Simulation summary

Compound	System	Theory	Remark	Zn 2p XPS binding energy shift vs. the mean over Zn atoms in the defect-free film [eV]
amorphous InGaZnO4 of low density (4.75 g/cm³)	Zn atom (neighbours O at 1.81, 1.91 and 1.94 Å; nearest metal Zn at 2.97 Å; 2.58 Å from the defect) at interstitial H (charge +1; as a hydroxyl; nearest metals Ga at 2.5 Å, Ga at 2.5 Å, Zn at 2.6 Å, In at 2.9 Å and In at 3.2 Å)	r2SCAN ΔSCF	not checked against measurements; a learned potential made the glass; the structure isn't a minimum in HSE06; without the cell's charged background, about 0.2 eV higher per unit of positive charge	0.59